Within vdW-DF-cx, ZrTa$_2$C$_3$ [P$\bar{3}$m1] (remark: doubtful: it includes the strain energy of another functional's geometry) is found to have an energy of formation of -0.88 eV per atom.